Simulation summary

cubic Sr4SiBi4 (P-43n, No. 218), temperature: 300 by r²SCAN+rVV10 => r2SCAN-BTE phonon thermal conductivity at 300 K, maximised over all directions 1.11 W m⁻¹ K⁻¹, isotropic average of the lattice thermal conductivity tensor at 300 K without isotopic disorder (phonon Boltzmann equation, r2SCAN meta-GGA) 1.11 W m⁻¹ K⁻¹, Γ_4ph/Γ_total of heat-carrying phonons at 300 K (r2SCAN, BTE) 4.4 %, thermal-conductivity-weighted median phonon mean free path at 300 K from r2SCAN BTE calculations 32.7 nm, κL along a at 300 K (BTE, r2SCAN) 1.11 W m⁻¹ K⁻¹, component of the lattice thermal conductivity tensor along b at 300 K (DFT-r2SCAN, BTE) 1.11 W m⁻¹ K⁻¹
orthorhombic ZrSnO4 (Cmmm, No. 65), temperature: 300 by r²SCAN => r2SCAN-BTE phonon thermal conductivity at 300 K, maximised over all directions 39.45 W m⁻¹ K⁻¹, isotropic average of the lattice thermal conductivity tensor at 300 K without isotopic disorder (phonon Boltzmann equation, r2SCAN meta-GGA) 30.37 W m⁻¹ K⁻¹, Γ_4ph/Γ_total of heat-carrying phonons at 300 K (r2SCAN, BTE) 3.6 %, thermal-conductivity-weighted median phonon mean free path at 300 K from r2SCAN BTE calculations 63.9 nm, κL along a at 300 K (BTE, r2SCAN) 25.38 W m⁻¹ K⁻¹, component of the lattice thermal conductivity tensor along b at 300 K (DFT-r2SCAN, BTE) 23.72 W m⁻¹ K⁻¹
trigonal MgAs2O6 (P-31m, No. 162), temperature: 300 by r²SCAN => r2SCAN-BTE phonon thermal conductivity at 300 K, maximised over all directions 24.73 W m⁻¹ K⁻¹, isotropic average of the lattice thermal conductivity tensor at 300 K without isotopic disorder (phonon Boltzmann equation, r2SCAN meta-GGA) 19.79 W m⁻¹ K⁻¹, Γ_4ph/Γ_total of heat-carrying phonons at 300 K (r2SCAN, BTE) 4.1 %, thermal-conductivity-weighted median phonon mean free path at 300 K from r2SCAN BTE calculations 45.6 nm, κL along a at 300 K (BTE, r2SCAN) 24.73 W m⁻¹ K⁻¹, component of the lattice thermal conductivity tensor along b at 300 K (DFT-r2SCAN, BTE) 24.73 W m⁻¹ K⁻¹
Mg7Ge2Bi2 (P-4m2), temperature: 300 by r²SCAN => r2SCAN-BTE phonon thermal conductivity at 300 K, maximised over all directions 1.41 W m⁻¹ K⁻¹, isotropic average of the lattice thermal conductivity tensor at 300 K without isotopic disorder (phonon Boltzmann equation, r2SCAN meta-GGA) 1.27 W m⁻¹ K⁻¹, Γ_4ph/Γ_total of heat-carrying phonons at 300 K (r2SCAN, BTE) 7.2 %, thermal-conductivity-weighted median phonon mean free path at 300 K from r2SCAN BTE calculations 41.6 nm, κL along a at 300 K (BTE, r2SCAN) 1.41 W m⁻¹ K⁻¹, component of the lattice thermal conductivity tensor along b at 300 K (DFT-r2SCAN, BTE) 1.41 W m⁻¹ K⁻¹
orthorhombic CaLu2O4 (Pnma, No. 62) by r²SCAN => r2SCAN-BTE phonon thermal conductivity at 300 K, maximised over all directions 5.08 W m⁻¹ K⁻¹
monoclinic Be2SiO4 (beryllium silicate) (Pc, No. 7), temperature: 300, grain: 20 by r²SCAN => r2SCAN-BTE phonon thermal conductivity at 300 K, maximised over all directions 95.63 W m⁻¹ K⁻¹, isotropic average of the lattice thermal conductivity tensor at 300 K without isotopic disorder (phonon Boltzmann equation, r2SCAN meta-GGA) 79.61 W m⁻¹ K⁻¹, Γ_4ph/Γ_total of heat-carrying phonons at 300 K (r2SCAN, BTE) 1.6 %, thermal-conductivity-weighted median phonon mean free path at 300 K from r2SCAN BTE calculations 151.2 nm, κL along a at 300 K (BTE, r2SCAN) 78.81 W m⁻¹ K⁻¹, component of the lattice thermal conductivity tensor along b at 300 K (DFT-r2SCAN, BTE) 62.14 W m⁻¹ K⁻¹
monoclinic LiAg3Si2O6 (P2_1, No. 4) by r²SCAN+rVV10 => r2SCAN-BTE phonon thermal conductivity at 300 K, maximised over all directions 1.54 W m⁻¹ K⁻¹
monoclinic Mg2Pt3O8 (C2/m, No. 12), temperature: 300 by r²SCAN => r2SCAN-BTE phonon thermal conductivity at 300 K, maximised over all directions 40.78 W m⁻¹ K⁻¹, isotropic average of the lattice thermal conductivity tensor at 300 K without isotopic disorder (phonon Boltzmann equation, r2SCAN meta-GGA) 28.92 W m⁻¹ K⁻¹, Γ_4ph/Γ_total of heat-carrying phonons at 300 K (r2SCAN, BTE) 3.7 %, thermal-conductivity-weighted median phonon mean free path at 300 K from r2SCAN BTE calculations 122.1 nm, κL along a at 300 K (BTE, r2SCAN) 11.76 W m⁻¹ K⁻¹, component of the lattice thermal conductivity tensor along b at 300 K (DFT-r2SCAN, BTE) 33.65 W m⁻¹ K⁻¹